compound	method	remark	activation energy from the adsorbed reactant [eV]	transition-state energy relative to the gas-phase reactant [eV]
surface reaction CH3C(CH3)NH_ads → CH3C(CH3)N_ads + H_ads on single-crystal Mo(110)	rev-vdW-DF2	this method missed its lab check	0.57	-1.52
surface reaction CHCCHCHCCH_ads → CHCCHCHCC_ads + H_ads on single-crystal Ru(10-11)	optB88-vdW//rev-vdW-DF2	the same calculation in rev-vdW-DF2 missed its lab check	0.57	-5.79